First-principles data

V4CrCo in P4/mmm, neutral Co-on-Cr antisite, 24-atom cell by HSE06 => density of states within about 0.4 eV of the Fermi level 0.689 states/eV per atom
Ba4PBiO in I4mm, (100) surface, 10.2 Å film by r2SCAN+rVV10 => electron affinity 1.55 eV
KPdH(100) surface in Cmcm, no. 63, 13.6 Å film by HISS+SOC => ionization potential 3.99 eV
NiCu, (001)-oriented film, about 8 Å thick ({10-11} on the underlying hexagonal axes), with Ag for the outermost Cu by PBEsol => work function 4.27 eV
Ba2In2O5(001) surface in C2/m, no. 12, 17.8 Å film by optB86b-vdW (remark: doubtful: it includes the strain energy of another functional's geometry) => surface energy 1.16 J/m²
YTaN2O in Pnma by SevenNet-l3i5 (machine-learned potential) => bulk modulus 212 GPa
SrIr2In2 in I4/mmm, no. 139, Al incorporated on the In sublattice, 1 in 10 by PET-OMat-S (machine-learned potential) => substitution energy -0.75 eV
RbNa4I5 in C2/m, (010) surface, 4.6 Å film by HSE03 => electron affinity 1.92 eV
MgLaSn(100) surface in P4/nmm, no. 129, 18.4 Å film by MACE-MPA-0 (machine-learned potential) => surface energy 0.81 J/m²
Ca2Pd2Ga(100) surface in C2/c, no. 15, 9.5 Å film by rev-vdW-DF2 => work function 3.26 eV
HfZr3N4O2 in Amm2, no. 38 by PBEsol (remark: doubtful: it relaxed to a cell whose proportions differ from the given one's by over 8%) => hole mass (harmonic mean over directions) 0.597 m_e, energy of mixing from Zr2N2O and Hf2N2O in the I4/mmm structure 1.002 meV/atom
SnGe7 in Imm2, no. 44 by HISS => density of states within about 0.4 eV of the Fermi level 0.019 states/eV per atom
PtCl2Br2 in P-1, no. 2, Te incorporated on the Br sublattice, 1 in 14 by r2SCAN+D3(BJ) => net spin moment of the cell 0.999 μB, largest spin moment on one atom 0.504 μB
Ga6Al2P4SbAs3 in Cm by HSE06 => formation energy -0.47 eV per atom
LaMn2SiN in Cmcm, no. 63, Bi incorporated on the Mn sublattice, 1 in 12 by PBEsol (remark: not the ground state; doubtful) => lattice constant a 3.921 Å, lattice constant b 10.90 Å, lattice constant c 6.942 Å, mean distance from the doped site to its nearest neighbour 2.639 Å, change in volume per atom 5.332 %
Cu2SiTe3 in Cc, no. 9 by revPBE0 => computed band gap 1.70 eV